C diffusion along the coincidence interface of Ru(0001) with N-terminated WC-type TaN(0001) (coincidence-site match of 16:13 surface cells, θ = 13.9°, TaN strain 2.2%, 2.2%) was studied in RPBE (remark: the same calculation in r2SCAN missed its lab check; an idealized interface), where its C_i migration barrier, [2-1-10] direction equals 1.44 eV and its C_i migration barrier, [01-10] direction equals 1.44 eV.